DFT results

r2SCAN+rVV10 gives Hg2PuCl8 (space group P-1) a site moments (Pu) of 3.86 μB.
r2SCAN+U gives Mg30CoNbO32 (space group P4/mmm) a site moments (Co) of 1.85 μB and a site moments (Nb) of -0.96 μB.
r2SCAN+rVV10 predicts that Zn2PaBr8 (space group C2/m) has a site moments (Pa) of 0.95 μB.
r2SCAN+U predicts that EuCu3Mn4O12 (space group Im-3) has a site moments (Eu) of -6.14 μB, a site moments (Cu) of -0.67 μB, a site moments (Mn) of 2.83 μB and a site moments (O) of -0.08 μB.
r²SCAN gives FeCoNi4 (space group P21/m) a site moments (Fe) of 3.07 μB and a site moments (Co) of 1.94 μB.
r2SCAN+U gives CsAgNpCl6 (space group Imma) a site moments (Np) of 2.86 μB.
r²SCAN predicts that VFe2Co (space group Fm-3m) has a site moments (V) of -1.49 μB, a site moments (Fe) of 2.87 μB and a site moments (Co) of 1.94 μB.
r²SCAN predicts that Y4Co (space group Fdd2) has a site moments (Co) of -0.13 μB.
r²SCAN predicts that LiCdZnF6 (space group P42nm) has a site moments (Cd) of 0.10 μB and a site moments (Zn) of 0.20 μB.
r²SCAN gives FePt4 (space group R-3m) a site moments (Fe) of 3.28 μB.
r²SCAN predicts that CsO2 (space group C2/m) has a site moments (O) of 0.32 μB.
r²SCAN predicts that TiMn2Ir3 (space group Cmmm) has a site moments (Ti) of 0.05 μB.
r2SCAN+U gives UNp2O6 (space group Immm) a site moments (U) of 1.68 μB and a site moments (Np) of 2.70 μB.
r²SCAN gives ZrTi2In4 (space group I4/mmm) a site moments (Zr) of -0.17 μB and a site moments (Ti) of 0.71 μB.
r²SCAN predicts that Mn2CrGeS6 (space group R3) has a site moments (Cr) of 2.70 μB and a site moments (Ge) of -0.06 μB.
r²SCAN gives Ba3InGa (space group C2/m) a site moments (Ga) of 0.08 μB.